Relaxed structures from a DFT study of these cases:
- an O vacancy with added H near the interface of SiO2 on the polar faces of GaN
- an O vacancy near the interface of SiO2 on the polar faces of GaN

They can include metastable forms and reference structures, such as a clean host or a free molecule. Learned potentials proposed many of the starting structures, and made any amorphous part.

A periodic cell (Ga79H7N75O72Si33, net moment 1 μB), relaxed in HSE06:
266
Lattice="11.4786 0 0 -0.4415 11.4701 0 0.483 -0.349 25.1699" pbc="T T T"
N 2.294 8.857 0.401
N 8.473 7.241 0.521
N 4.595 11.128 0.612
N 9.376 4.212 0.706
N 6.243 4.914 0.73
N 3.213 5.739 0.695
N 0.117 6.5 0.716
N 5.422 8.039 0.694
N 10.71 9.592 0.841
N 1.889 0.474 0.869
N 10.31 1.212 0.922
N 7.202 1.949 0.903
N 0.991 3.475 0.886
N 7.723 10.381 0.855
N 4.124 2.715 1.006
Ga 1.887 7.065 1.231
Ga 4.072 9.361 1.206
Ga 8.009 5.465 1.262
Ga 4.979 6.226 1.341
Ga 10.263 7.761 1.269
Ga 7.203 8.574 1.335
Ga 1.029 10.101 1.329
Ga 6.758 0.138 1.393
Ga 3.723 0.885 1.379
Ga 8.977 2.46 1.447
Ga 2.762 3.985 1.442
Ga 11.117 4.763 1.367
Ga 0.555 1.711 1.53
Ga 5.888 3.215 1.515
Ga 9.453 10.914 1.506
N 1.897 7.057 3.231
N 4.085 9.329 3.21
N 11.142 4.739 3.325
N 8.054 5.513 3.252
N 4.979 6.269 3.294
N 10.25 7.79 3.252
N 7.189 8.553 3.284
N 1.022 10.079 3.284
N 6.749 0.136 3.35
N 3.676 0.896 3.35
N 0.579 1.684 3.442
N 8.95 2.454 3.396
N 5.87 3.21 3.433
N 2.762 3.985 3.377
N 9.415 10.86 3.426
Ga 3.212 5.782 3.936
Ga 0.123 6.536 3.901
Ga 8.504 7.275 3.937
Ga 5.408 8.058 3.911
Ga 2.348 8.819 3.925
Ga 1.91 0.384 3.977
Ga 10.281 1.183 4.035
Ga 7.186 1.918 4.01
Ga 4.086 2.692 4
Ga 0.995 3.487 4.001
Ga 9.37 4.259 3.964
Ga 6.309 5.016 3.972
Ga 10.74 9.553 3.951
Ga 7.632 10.329 3.975
Ga 4.543 11.085 3.963
N 1.892 0.384 5.926
N 7.171 1.922 5.945
N 0.993 3.468 5.931
N 9.367 4.253 5.915
N 6.301 5.011 5.921
N 3.226 5.769 5.886
N 0.125 6.529 5.875
N 8.503 7.283 5.899
N 5.422 8.055 5.887
N 2.348 8.831 5.888
N 10.745 9.562 5.902
N 7.633 10.328 5.928
N 4.544 11.091 5.926
N 10.281 1.169 5.978
N 4.077 2.698 5.951
Ga 8.935 2.459 6.537
Ga 2.749 4 6.549
Ga 11.144 4.738 6.528
Ga 1.904 7.041 6.499
Ga 10.268 7.795 6.534
Ga 9.412 10.823 6.546
Ga 6.753 0.134 6.566
Ga 3.651 0.897 6.553
Ga 0.592 1.677 6.566
Ga 5.856 3.224 6.551
Ga 8.048 5.516 6.588
Ga 4.98 6.277 6.563
Ga 7.183 8.551 6.564
Ga 4.11 9.312 6.568
Ga 1.014 10.082 6.573
N 1.925 7.042 8.428
N 6.763 0.136 8.521
N 3.642 0.899 8.504
N 0.605 1.666 8.522
N 8.918 2.453 8.464
N 5.843 3.228 8.499
N 2.717 4.009 8.491
N 11.137 4.714 8.471
N 4.986 6.27 8.528
N 10.26 7.796 8.488
N 7.194 8.555 8.53
N 4.125 9.312 8.544
N 1.014 10.089 8.548
N 9.432 10.808 8.495
N 8.029 5.508 8.552
Ga 10.266 1.171 9.009
Ga 0.156 6.518 8.996
Ga 7.161 1.946 9.125
Ga 4.048 2.727 9.056
Ga 9.369 4.22 9.124
Ga 2.331 8.792 9.134
Ga 4.545 11.13 9.118
Ga 1.906 0.392 9.22
Ga 0.974 3.459 9.177
Ga 6.261 4.983 9.234
Ga 3.213 5.77 9.169
Ga 8.508 7.282 9.193
Ga 5.459 8.022 9.199
Ga 10.746 9.54 9.202
Ga 7.671 10.338 9.163
N 10.232 1.18 10.886
N 3.985 2.755 10.94
N 0.217 6.517 10.862
N 7.122 1.951 11.073
N 9.352 4.202 11.062
N 3.224 5.763 11.093
N 2.37 8.796 11.081
N 7.738 10.365 11.111
N 4.531 11.145 11.1
N 0.894 3.427 11.199
N 6.213 4.951 11.247
N 8.505 7.268 11.172
N 5.481 8.046 11.219
N 10.79 9.481 11.242
N 1.928 0.401 11.279
Ga 4.125 9.336 11.458
Ga 11.099 4.839 11.597
Ga 6.795 0.155 11.694
Ga 3.746 1.043 11.726
Ga 0.435 1.571 11.682
Ga 8.919 2.41 11.654
Ga 5.717 3.114 11.714
Ga 10.344 7.592 11.659
Ga 9.536 10.903 11.668
Ga 2.713 3.995 11.777
Ga 8.016 5.445 11.763
Ga 1.891 6.996 11.772
Ga 7.265 8.617 11.88
Ga 1.094 10.028 11.914
Ga 4.91 6.262 11.953
O 10.623 6.032 13.053
O 10.948 0.314 13.172
O 4.875 2.036 13.199
H 2.722 3.927 13.306
H 1.671 6.932 13.286
O 6.633 -0.164 13.434
O 8.941 1.983 13.415
O 8.182 5.298 13.552
O 7.387 8.945 13.672
O 1.495 9.756 13.655
O 4.79 6.362 13.78
Si 9.818 0.918 14.238
Si 9.6 5.565 14.239
Si 7.06 10.361 14.394
O 8.486 11.12 14.735
Si 4.945 2.399 14.805
O 6.05 3.603 14.887
O 3.161 8.05 14.922
O 10.132 4.236 14.963
Si 2.38 9.463 14.952
O 3.535 10.61 15.007
Si 3.929 6.643 15.116
O 3.492 2.89 15.31
O 2.811 5.461 15.305
O 9.612 6.803 15.282
O 10.58 1.666 15.45
O 5.399 1.177 15.748
O 0.968 3.487 15.675
O 6.1 10.24 15.708
Si 10.883 3.187 15.927
Si 2.482 4 15.912
O 7.368 5.798 16.04
Si 4.732 11.058 16.004
Si 6.773 4.273 16.174
O 1.503 9.515 16.293
Si 8.511 6.905 16.446
O 4.782 6.734 16.535
O 7.898 3.255 16.712
O 8.173 8.48 16.671
O 10.482 9.831 16.866
O 5.625 4.401 17.314
O 10.343 3.317 17.466
O 2.627 4.085 17.494
Si 0.476 9.543 17.507
Si 9.004 9.609 17.498
O 4.257 10.774 17.524
O 8.098 10.933 17.696
Si 5.268 5.892 17.857
O 9.107 6.431 17.872
Si 8.818 3.165 18.05
O 0.51 8.12 18.301
O 0.909 10.741 18.526
O 6.597 6.386 18.695
O 8.571 1.783 18.828
Si 2.741 4.822 18.904
O 4.056 5.773 18.915
Si 8.014 0.281 19.008
O 9.361 9.156 19.016
Si 4.892 -0.235 19.064
O 8.357 4.323 19.095
Si 8.132 5.93 19.068
O 6.429 0.226 19.19
O 1.447 5.75 19.186
O 4.004 1.096 19.334
Si 0.986 7.247 19.582
O 2.881 3.599 19.927
Si 1.202 -0.203 20.057
O 4.045 9.986 20.05
O 2.276 7.983 20.216
O 1.642 1.336 20.284
Si 3.108 2.054 20.293
O 8.167 11.055 20.35
Si 9.435 10.065 20.36
O 8.609 6.577 20.462
O 10.707 11.045 20.481
O 11.238 7.093 20.65
Si 2.868 9.294 20.947
O 1.687 10.39 21.042
Si 9.777 7.33 21.295
O 9.483 8.912 21.471
O 3.893 2.2 21.695
O 5.393 0.122 22.368
O 3.192 8.806 22.486
Si 4.808 1.534 22.827
O 9.679 6.756 22.832
O 5.037 4.904 23.372
O 2.4 5.485 23.393
O 5.73 8.98 23.4
O 9.802 2.263 23.62
O 5.932 2.424 23.574
O 8.392 4.447 23.632
O 11.111 4.599 23.572
O 0.935 7.79 23.58
O 7.021 6.61 23.667
O 7.791 -0.218 23.833
O 1.135 1.243 23.777
Si 2.2 8.738 23.787
O 8.353 8.676 23.831
O 1.668 10.267 23.841
Ga 5.608 10.716 23.79
O 9.917 10.693 23.839
Ga 6.602 4.151 23.93
Ga 0.729 5.994 23.914
H 4.435 7.004 23.873
O 3.716 1.048 23.983
Si 8.563 7.096 23.953
Ga 10.867 0.928 24.119
Si 9.81 3.799 24.052
Si 3.632 4.811 24.125
Si 5.751 7.575 24.091
Si 2.321 0.322 24.289
Si 8.457 10.204 24.261
H 7.672 1.571 25.05
H 1.488 3.033 25.038
H 11.136 9.347 24.994
H 4.661 2.392 25.16

A periodic cell (Ga79H7N75O72Si33, charge -1), relaxed in HSE06:
266
Lattice="11.4786 0 0 -0.4415 11.4701 0 0.483 -0.349 25.1699" pbc="T T T"
N 2.286 8.869 0.41
N 8.473 7.243 0.52
N 4.583 11.121 0.629
N 9.401 4.214 0.712
N 6.244 4.907 0.712
N 0.142 6.504 0.732
N 5.385 7.999 0.696
N 10.709 9.593 0.845
N 7.713 10.37 0.85
N 1.884 0.479 0.872
N 10.309 1.211 0.927
N 7.198 1.945 0.904
N 1.014 3.483 0.875
N 4.106 2.738 0.996
N 3.22 5.779 0.977
Ga 8.006 5.457 1.241
Ga 4.069 9.34 1.204
Ga 1.919 7.047 1.272
Ga 10.272 7.752 1.254
Ga 7.166 8.555 1.311
Ga 1.03 10.104 1.339
Ga 6.75 0.134 1.387
Ga 3.719 0.906 1.37
Ga 8.975 2.465 1.439
Ga 2.776 4.057 1.437
Ga 11.144 4.77 1.371
Ga 4.96 6.201 1.379
Ga 0.561 1.73 1.523
Ga 5.875 3.221 1.505
Ga 9.444 10.908 1.5
N 8.061 5.508 3.248
N 4.083 9.326 3.225
N 11.148 4.741 3.336
N 1.868 7.089 3.306
N 10.244 7.792 3.251
N 7.184 8.555 3.276
N 1.018 10.09 3.295
N 6.748 0.135 3.351
N 3.677 0.898 3.351
N 0.573 1.689 3.441
N 8.948 2.454 3.395
N 5.87 3.208 3.434
N 2.757 3.961 3.411
N 5.02 6.271 3.36
N 9.411 10.86 3.425
Ga 3.214 5.784 3.883
Ga 0.116 6.543 3.914
Ga 8.498 7.274 3.921
Ga 5.411 8.058 3.921
Ga 2.343 8.831 3.945
Ga 10.737 9.551 3.944
Ga 1.909 0.394 3.97
Ga 10.28 1.183 4.025
Ga 7.183 1.918 4.001
Ga 4.083 2.695 4
Ga 1 3.489 4.007
Ga 9.375 4.26 3.955
Ga 6.321 5.01 3.984
Ga 7.629 10.325 3.964
Ga 4.539 11.082 3.955
N 1.891 0.389 5.928
N 7.173 1.92 5.945
N 0.988 3.467 5.946
N 9.367 4.251 5.916
N 6.309 5.002 5.94
N 3.225 5.77 5.88
N 0.115 6.528 5.897
N 8.5 7.283 5.898
N 5.423 8.062 5.907
N 2.349 8.842 5.914
N 10.743 9.563 5.905
N 7.633 10.328 5.927
N 4.544 11.094 5.929
N 10.281 1.168 5.978
N 4.082 2.695 5.963
Ga 3.651 0.899 6.548
Ga 8.935 2.46 6.53
Ga 2.753 4.007 6.533
Ga 11.142 4.738 6.528
Ga 4.975 6.274 6.546
Ga 1.907 7.038 6.486
Ga 10.263 7.796 6.532
Ga 9.409 10.824 6.538
Ga 6.754 0.133 6.557
Ga 0.591 1.679 6.562
Ga 5.858 3.22 6.551
Ga 8.052 5.516 6.586
Ga 7.184 8.551 6.562
Ga 4.111 9.317 6.572
Ga 1.011 10.087 6.571
N 1.925 7.043 8.427
N 6.764 0.136 8.522
N 3.641 0.899 8.507
N 0.604 1.665 8.526
N 8.919 2.452 8.464
N 5.845 3.225 8.506
N 2.718 4.009 8.489
N 11.135 4.714 8.478
N 4.987 6.269 8.527
N 10.258 7.798 8.494
N 7.197 8.555 8.535
N 9.43 10.81 8.495
N 8.032 5.509 8.558
N 4.126 9.314 8.556
N 1.011 10.091 8.552
Ga 10.265 1.171 9.005
Ga 4.047 2.728 9.049
Ga 0.156 6.52 8.989
Ga 7.163 1.945 9.122
Ga 9.369 4.218 9.122
Ga 2.328 8.791 9.127
Ga 4.546 11.132 9.114
Ga 1.906 0.392 9.214
Ga 0.977 3.462 9.166
Ga 6.261 4.984 9.226
Ga 3.213 5.771 9.159
Ga 8.508 7.282 9.191
Ga 5.46 8.019 9.191
Ga 10.744 9.543 9.197
Ga 7.67 10.338 9.159
N 10.232 1.18 10.887
N 3.985 2.754 10.939
N 0.216 6.517 10.86
N 7.123 1.949 11.075
N 9.352 4.199 11.063
N 3.224 5.763 11.089
N 2.368 8.796 11.08
N 7.738 10.365 11.111
N 4.532 11.146 11.101
N 0.897 3.429 11.196
N 6.213 4.951 11.247
N 8.506 7.266 11.176
N 5.482 8.045 11.22
N 10.789 9.482 11.242
N 1.927 0.401 11.282
Ga 4.124 9.334 11.443
Ga 11.1 4.838 11.59
Ga 10.344 7.595 11.649
Ga 6.794 0.154 11.691
Ga 3.745 1.042 11.72
Ga 0.439 1.576 11.666
Ga 8.919 2.409 11.654
Ga 5.717 3.114 11.706
Ga 9.536 10.902 11.667
Ga 2.715 3.997 11.773
Ga 8.016 5.444 11.76
Ga 1.891 6.995 11.766
Ga 4.909 6.262 11.946
Ga 7.265 8.617 11.876
Ga 1.093 10.027 11.911
O 10.63 6.021 13.055
O 10.938 0.3 13.177
O 4.871 2.035 13.199
H 2.724 3.932 13.304
H 1.675 6.928 13.281
O 6.636 -0.159 13.435
O 8.942 1.983 13.418
O 8.184 5.292 13.551
O 7.387 8.947 13.67
O 1.486 9.751 13.656
O 4.779 6.358 13.777
Si 9.815 0.913 14.238
Si 9.602 5.561 14.237
Si 7.058 10.361 14.393
O 8.478 11.123 14.747
Si 4.943 2.394 14.804
O 6.052 3.596 14.885
O 3.151 8.045 14.926
O 10.128 4.236 14.975
Si 2.373 9.46 14.95
O 3.53 10.605 15.003
Si 3.925 6.641 15.115
O 3.493 2.888 15.316
O 2.811 5.457 15.322
O 9.611 6.803 15.276
O 10.58 1.662 15.45
O 5.394 1.171 15.748
O 0.967 3.483 15.679
O 6.095 10.233 15.704
Si 10.88 3.182 15.931
Si 2.481 3.994 15.923
O 7.369 5.795 16.034
Si 4.727 11.051 16.001
Si 6.774 4.272 16.17
O 1.498 9.517 16.293
Si 8.511 6.903 16.443
O 4.791 6.739 16.526
O 7.897 3.254 16.713
O 8.173 8.477 16.671
O 10.479 9.833 16.862
O 5.623 4.402 17.305
O 10.34 3.306 17.471
O 2.616 4.067 17.507
Si 0.472 9.542 17.508
Si 9.003 9.61 17.497
O 4.255 10.759 17.52
O 8.092 10.932 17.694
Si 5.269 5.894 17.848
O 9.108 6.423 17.865
Si 8.813 3.163 18.054
O 0.502 8.112 18.29
O 0.904 10.74 18.526
O 6.599 6.386 18.683
O 8.558 1.78 18.828
Si 2.743 4.816 18.912
O 4.051 5.776 18.893
Si 8.006 0.275 19.009
O 9.364 9.163 19.013
Si 4.881 -0.24 19.061
O 8.357 4.324 19.095
Si 8.133 5.933 19.067
O 6.422 0.214 19.187
O 1.451 5.748 19.19
O 3.999 1.099 19.3
Si 0.978 7.245 19.58
O 2.905 3.601 19.943
O 4.025 9.99 20.05
Si 1.199 -0.19 20.055
O 2.26 7.999 20.202
O 1.657 1.345 20.28
Si 3.135 2.049 20.3
O 8.161 11.049 20.348
Si 9.439 10.07 20.36
O 8.606 6.593 20.45
O 10.697 11.071 20.464
O 11.229 7.085 20.639
Si 2.849 9.299 20.957
O 1.668 10.396 21.043
Si 9.775 7.329 21.306
O 9.504 8.918 21.467
H 4.051 6.4 21.638
O 3.952 2.158 21.676
O 5.341 0.055 22.406
O 3.154 8.808 22.49
O 9.659 6.749 22.825
Si 4.834 1.505 22.853
Si 4.098 5.891 23.029
O 5.117 4.65 23.054
O 2.583 5.53 23.465
O 5.584 8.876 23.479
O 5.988 2.332 23.624
O 9.845 2.285 23.604
O 8.432 4.445 23.648
O 11.184 4.617 23.599
O 0.938 7.78 23.594
O 7.018 6.568 23.693
O 7.747 -0.278 23.806
O 1.122 1.237 23.77
Si 2.185 8.748 23.816
O 8.322 8.66 23.808
O 1.66 10.28 23.842
Ga 5.573 10.631 23.811
O 9.889 10.694 23.835
Ga 6.612 4.13 23.903
Ga 0.89 5.961 23.943
O 3.69 1.091 23.987
Si 8.543 7.079 23.954
Ga 10.858 0.922 24.128
Si 9.863 3.819 24.056
Si 5.623 7.413 24.079
Si 2.314 0.333 24.294
Si 8.435 10.181 24.255
H 1.497 3.06 25.026
H 11.14 9.345 24.999
H 7.64 1.579 25.05
H 4.67 2.419 25.152

A periodic cell (Ga79H7N75O72Si33, charge +2, net moment 1 μB), relaxed in HSE06:
266
Lattice="11.4786 0 0 -0.4415 11.4701 0 0.483 -0.349 25.1699" pbc="T T T"
H 4.22 2.673 0
N 2.317 8.819 0.371
N 8.552 7.168 0.467
N 5.519 8.04 0.544
N 9.469 4.186 0.739
N 6.303 4.95 0.683
N 3.208 5.718 0.689
N 0.136 6.524 0.734
N 4.564 11.122 0.658
N 1.93 0.493 0.804
N 10.333 1.185 0.837
N 10.721 9.6 0.807
N 7.697 10.398 0.796
N 7.227 1.95 0.865
N 1.042 3.476 0.862
N 4.16 2.708 1.004
Ga 4.098 9.325 1.171
Ga 8.083 5.429 1.341
Ga 5.002 6.255 1.297
Ga 1.898 7.069 1.27
Ga 10.304 7.776 1.312
Ga 7.284 8.562 1.307
Ga 1.054 10.11 1.304
Ga 6.745 0.145 1.406
Ga 9.017 2.423 1.444
Ga 11.199 4.774 1.411
Ga 3.72 0.884 1.451
Ga 0.572 1.705 1.485
Ga 5.929 3.23 1.488
Ga 2.795 3.979 1.469
Ga 9.447 10.906 1.452
N 5.009 6.273 3.238
N 1.923 7.054 3.234
N 7.23 8.54 3.239
N 4.121 9.304 3.164
N 1.05 10.082 3.249
N 6.768 0.136 3.337
N 11.182 4.74 3.338
N 8.089 5.5 3.268
N 10.276 7.789 3.259
N 3.693 0.895 3.372
N 0.598 1.681 3.395
N 8.98 2.443 3.372
N 5.902 3.217 3.396
N 2.797 3.982 3.376
N 9.432 10.856 3.372
Ga 3.246 5.784 3.943
Ga 0.152 6.536 3.933
Ga 5.444 8.052 3.904
Ga 2.376 8.821 3.921
Ga 10.763 9.563 3.946
Ga 1.918 0.383 3.986
Ga 10.308 1.169 4.028
Ga 7.212 1.92 4.011
Ga 4.123 2.695 4.017
Ga 1.027 3.472 4.013
Ga 9.412 4.238 3.984
Ga 6.327 5.015 3.978
Ga 8.535 7.273 3.958
Ga 7.66 10.328 3.967
Ga 4.566 11.068 3.964
N 1.909 0.383 5.917
N 7.193 1.922 5.932
N 4.106 2.697 5.947
N 1.019 3.461 5.928
N 9.393 4.245 5.913
N 6.322 5.01 5.909
N 3.254 5.768 5.877
N 0.149 6.526 5.881
N 8.526 7.279 5.897
N 5.45 8.05 5.863
N 2.372 8.831 5.871
N 10.768 9.563 5.885
N 7.656 10.324 5.906
N 4.566 11.084 5.909
N 10.305 1.164 5.959
Ga 8.959 2.451 6.546
Ga 11.171 4.732 6.545
Ga 1.931 7.041 6.509
Ga 10.293 7.797 6.545
Ga 6.775 0.131 6.564
Ga 3.672 0.893 6.554
Ga 0.611 1.673 6.581
Ga 5.882 3.224 6.566
Ga 2.774 3.998 6.56
Ga 8.071 5.509 6.599
Ga 5.005 6.276 6.574
Ga 7.206 8.55 6.571
Ga 4.134 9.306 6.569
Ga 1.036 10.08 6.579
Ga 9.434 10.82 6.551
N 1.944 7.039 8.427
N 6.782 0.135 8.509
N 3.66 0.897 8.495
N 0.623 1.665 8.524
N 8.939 2.449 8.463
N 5.863 3.229 8.5
N 2.736 4.008 8.491
N 11.156 4.712 8.477
N 5.007 6.269 8.525
N 10.28 7.794 8.486
N 7.213 8.552 8.524
N 4.146 9.307 8.53
N 1.033 10.085 8.542
N 9.451 10.806 8.488
N 8.047 5.503 8.551
Ga 10.284 1.168 9.021
Ga 0.175 6.516 9.012
Ga 7.18 1.942 9.132
Ga 4.067 2.723 9.062
Ga 9.387 4.217 9.139
Ga 2.353 8.789 9.138
Ga 4.563 11.126 9.117
Ga 1.925 0.389 9.228
Ga 0.993 3.458 9.195
Ga 3.233 5.769 9.18
Ga 8.528 7.279 9.199
Ga 5.478 8.021 9.208
Ga 10.763 9.538 9.21
Ga 7.689 10.337 9.165
Ga 6.278 4.983 9.251
N 10.247 1.179 10.892
N 4 2.752 10.942
N 0.231 6.515 10.876
N 7.135 1.948 11.073
N 9.365 4.201 11.074
N 3.241 5.762 11.097
N 2.39 8.793 11.077
N 7.753 10.364 11.106
N 4.545 11.145 11.088
N 0.908 3.427 11.21
N 8.521 7.262 11.168
N 5.495 8.045 11.219
N 10.801 9.48 11.235
N 1.942 0.399 11.278
N 6.222 4.953 11.261
Ga 4.142 9.338 11.466
Ga 11.111 4.84 11.62
Ga 6.809 0.152 11.693
Ga 3.762 1.04 11.729
Ga 0.448 1.568 11.695
Ga 8.931 2.407 11.664
Ga 5.73 3.11 11.721
Ga 10.356 7.591 11.674
Ga 9.549 10.901 11.677
Ga 2.73 3.995 11.784
Ga 8.028 5.446 11.778
Ga 1.909 6.996 11.782
Ga 7.283 8.613 11.874
Ga 1.106 10.022 11.903
Ga 4.917 6.269 11.977
O 10.621 6.04 13.074
O 10.946 0.308 13.183
O 4.89 2.022 13.199
H 2.755 3.932 13.312
H 1.701 6.925 13.296
O 8.932 1.97 13.42
O 6.183 11.268 13.424
O 8.176 5.312 13.57
O 1.488 9.712 13.637
O 7.423 8.928 13.664
O 4.751 6.433 13.801
Si 9.809 0.909 14.247
Si 9.594 5.57 14.262
Si 7.066 10.336 14.383
O 8.473 11.114 14.747
Si 4.938 2.37 14.809
O 6.024 3.59 14.92
O 10.119 4.235 14.983
Si 2.341 9.459 14.959
O 3.534 10.568 14.978
O 3.062 8.019 15.055
Si 3.895 6.639 15.156
O 3.473 2.836 15.304
O 2.817 5.418 15.316
O 9.593 6.794 15.325
O 10.558 1.657 15.466
O 5.394 1.14 15.744
O 0.953 3.468 15.69
O 6.097 10.196 15.689
Si 10.865 3.176 15.939
Si 2.475 3.957 15.904
Si 4.732 11.017 15.969
O 7.345 5.778 16.086
Si 6.749 4.253 16.208
O 1.422 9.653 16.264
Si 8.481 6.893 16.478
O 4.758 6.706 16.579
O 7.878 3.236 16.742
O 8.11 8.46 16.703
O 10.369 9.885 16.853
O 5.613 4.374 17.362
Si 0.372 9.582 17.448
O 10.329 3.302 17.486
O 2.639 4.029 17.493
Si 8.91 9.62 17.508
O 4.263 10.719 17.502
O 7.963 10.915 17.73
Si 5.241 5.862 17.896
O 9.071 6.444 17.922
Si 8.806 3.152 18.069
O 0.416 8.11 18.155
O 0.784 10.714 18.555
O 6.561 6.351 18.773
O 8.547 1.772 18.858
Si 2.681 4.814 18.872
Si 4.812 -0.18 18.998
Si 7.917 0.301 19.024
O 4.017 5.733 18.952
O 9.307 9.187 19.032
O 8.356 4.307 19.131
O 1.381 5.758 19.098
Si 8.11 5.909 19.106
O 6.325 0.315 19.235
O 3.864 1.131 19.15
Si 0.928 7.269 19.43
O 2.73 3.609 19.945
O 2.251 8.018 19.998
Si 1.077 -0.228 20.073
O 3.951 10.114 20.1
Si 3.01 2.045 20.174
O 1.578 1.291 20.306
Si 9.325 10.09 20.378
O 8.034 11.047 20.378
O 8.616 6.534 20.526
O 10.585 11.086 20.534
O 11.231 7.202 20.572
Si 2.749 9.289 20.83
O 1.527 10.305 21.055
Si 9.785 7.387 21.252
O 3.939 2.093 21.511
O 9.365 8.927 21.493
O 3.114 8.635 22.345
H 4.489 8.477 22.738
O 9.876 6.86 22.834
Si 4.243 2.516 23
O 5.37 8.684 23.193
O 5.784 2.914 23.351
O 2.471 6.185 23.539
O 7.233 6.452 23.495
O 9.883 2.316 23.592
O 3.308 3.689 23.647
O 11.341 4.609 23.631
O 5.059 5.675 23.577
O 0.746 8.028 23.627
O 1.129 1.107 23.684
O 8.717 4.702 23.748
O 9.637 10.698 23.701
O 7.477 -0.223 23.771
O 3.786 1.151 23.842
Si 2.199 8.687 23.764
O 7.78 8.697 23.829
O 2.018 10.293 23.763
Ga 5.245 10.871 23.815
Ga 6.495 4.529 23.934
Ga 0.678 6.208 23.945
Si 8.819 6.379 23.928
Ga 10.842 0.842 24.046
Si 6.416 7.79 24.009
Si 10.063 3.791 24.134
Si 3.61 5.234 24.085
Si 2.406 0.34 24.229
Si 8.198 10.232 24.197
H 7.703 1.571 25.014
H 1.541 3.095 25.012
H 11.166 9.251 24.954
